cubic HfPtNiZn in F-43m (+2% biaxial strain in the (111) plane, other dimensions held) was studied in PET-OMat-S (machine-learned potential), where its energy relative to the unstrained cell equals 13.00 meV/atom and its mean in-plane stress, positive in tension equals 6.471 GPa.

cubic MnPd2Pb in Fm-3m (+2.4% biaxial strain in the (001) plane) was studied in TM (remark: doubtful), where its energy relative to the unstrained cell equals 2.387 meV/atom.

tetragonal beryllium selenide (BeSe) in P42/mnm (+2% uniaxial strain along [001]) was studied in GFN1-xTB (tight binding), where its energy relative to the unstrained cell equals 3.708 meV/atom and its uniaxial stress, positive in tension equals 3.281 GPa.

Within r2SCAN+rVV10, Ge2SeTe in R3m (-1.5% uniaxial strain along [1-100]) is found to have an energy relative to the unstrained cell of 1.134 meV/atom and a uniaxial stress, positive in tension of -0.893 GPa.

Within HSE, trigonal GaIn3As4 in P-3m1 (+3% shear strain between [1-100] and [0001]) is found to have an energy relative to the unstrained cell of 1.229 meV/atom and a shear stress of 0.540 GPa.

Within GAM, tetragonal Al2AsSb in P-4m2 (-1.5% uniaxial strain along [110], other dimensions held) is found to have an energy relative to the unstrained cell of 1.781 meV/atom and a uniaxial stress, positive in tension of -1.301 GPa.

Within SCAN, wurtzite silicon carbide (-1.6% uniaxial strain along [1-100]) is found to have an energy relative to the unstrained cell of 4.309 meV/atom and a uniaxial stress, positive in tension of -8.329 GPa.

tetragonal Cu2ZnGeTe4 in I-4 (+2% uniaxial strain along [100]) was studied in SevenNet-l3i5 (machine-learned potential), where its energy relative to the unstrained cell equals 1.072 meV/atom and its uniaxial stress, positive in tension equals 0.626 GPa.

Within r²SCAN, VFeF6 in R-3 (+2% biaxial strain in the (0001) plane, other dimensions held) (remark: doubtful: the reference from which the result counts may be unsound) is found to have an energy relative to the unstrained cell of -26.59 meV/atom.

Within BEEF-vdW, Hf2GeN4 in I-42d (-2.4% uniaxial strain along [001]) is found to have an energy relative to the unstrained cell of 5.744 meV/atom and a uniaxial stress, positive in tension of -5.935 GPa.

Within SevenNet-0 (machine-learned potential), rhombohedral CsCu2BiCl6 in R-3 (-1% uniaxial strain along [0001]) is found to have an energy relative to the unstrained cell of 0.058 meV/atom and a uniaxial stress, positive in tension of -0.054 GPa.

Within WC, rhombohedral barium hexafluoronickelate(IV) (BaNiF6) in R-3m (+1% uniaxial strain along [1-100]) is found to have an energy relative to the unstrained cell of 0.050 meV/atom and a uniaxial stress, positive in tension of 0.551 GPa.